Calculated properties

According to HISS, the complex formed by Ca at the Ga position and P at the N position in wurtzite gallium nitride (space group P6_3mc, hexagonal) (N↑ − N↓ equivalent to 0 μB at q = +3 and 1 μB at q = +2, higher-lying local minimum at q = +2) (remark: it has rearranged away from the named sites; one charge is never the lowest (negative U); the same atoms are lower as another defect; a lower electronic state was found; the carrier changes its orbital on the way; one vibration describes it poorly; such barriers missed their lab check, and real ones can be far lower) has a Marcus barrier for conduction-band electron capture by the +3 charge state of 0.06 eV, a classical hole-capture energy barrier from the crossing of the configuration-coordinate curves, initial charge +2 of 0.72 eV and a Marcus barrier for valence-band hole capture by the +2 charge state of 0.12 eV.

At the HSE06 hybrid DFT level, Tc at the Si position in alpha-quartz silica (space group P3_221, trigonal) (M_tot = 2 μ_B at q = +1, M_tot = 1 μ_B at q = 0) (remark: the spin is unsure; such barriers missed their lab check, and real ones can be far lower) shows a Marcus barrier for conduction-band electron capture by the +1 charge state of 2.13 eV, a classical hole-capture energy barrier from the crossing of the configuration-coordinate curves, initial charge 0 of 1.42 eV and a Marcus barrier for valence-band hole capture by the 0 charge state of 1.05 eV.